Calculations on NbMnCoAl in F-43m (-1% biaxial strain in the (001) plane) with MACE-MPA-0 (machine-learned potential) (remark: without LO-TO splitting) yield an ω_max(Γ) of 333 cm^-1.
Calculations on Cu2Ni in Fm-3m with GGA-PBEsol yield a formation enthalpy of 0.50 eV atom⁻¹.
With PET-OMAD-S (machine-learned potential), we obtain for InN6Sc5 in Cmmm (+0.75% isotropic strain within the (100) plane) a strain energy Es of 1.621 meV per atom and an average of the two in-plane principal stresses (tension taken as positive) of 3.013 GPa.
With r2SCAN+D3(BJ), we obtain for AlGaIn4P6 in Cm a directional harmonic mean hole mass ⟨1/mh*⟩⁻¹ of 0.221 m_0.